DFT results

According to r2SCAN, BeAl4S7 [C2] has a r2SCAN-calculated ε_inf of 4.62.
At the PBEsol, with the gap widened to HSE06's level, CdBe3Te4 [I-42m, tetragonal] (carriers: holes) shows a high-frequency dielectric constant with the band gap corrected to the HSE06 value of 7.1 and a static dielectric constant with the band gap corrected to the HSE06 value of 8.9.
At the r2SCAN level, CsRbHg2Cd4Te7 [Cmm2, orthorhombic] shows a theoretical bandgap of 1.4 eV.
At the r2SCANh, of the electrons alone, at long wavelengths level, AlRe3O12 [R3m] shows a birefringence magnitude of 0.043 and an index of refraction (n) of 1.601.
At the r2SCAN+rVV10 level, Hg2Be3Se3 [Pmm2, orthorhombic] shows a volume per atom of 20 Å^3/atom.
According to r2SCAN's bands fitted to HSE06's (with spin-orbit coupling), PbLaInTe3 [Imm2, orthorhombic] (temperature: 600, bands: hse06, carriers: holes, doping: 19) has an electronic band gap used (HSE06 hybrid functional, spin-orbit effects included) of 0.55 eV.
According to Slack's formula on r2SCAN's elastic constants, 2H-SiC [P63mc, hexagonal] has a phonon thermal conductivity at T = 300 K (Slack model) of 246.2 W/mK. In experiments on SiC (phase not stated), the thermal conductivity is 4.9 W/(cm K) (approximate).
According to HSE06, on the structure from r2SCAN+U, BiVO3 [P21/c, monoclinic] has an ion-clamped dielectric constant of 6.53.
At the r2SCAN level, TlPb6BiNiSi6O21 [R3c, rhombohedral] (remark: the magnetic order is undecided) shows a highest magnetic moment on any atom of 1.68 Bohr magnetons, a μ_0M_s of 0.04 T and a ferromagnetic stabilization energy relative to the lowest competing magnetic order of 0.0 meV per magnetic atom.
According to r2SCAN, LiAlSi3 [Pnma, orthorhombic] has a magnetization M of 0.0 Bohr magnetons per atom.
According to HSEsol, LaY3Ge3 [R3c] has a formation energy from the elements of -1.0 eV/atom.
At the r2SCAN level, ErIrH6 [R-3m] shows a volume per atom of 8 Å^3/atom.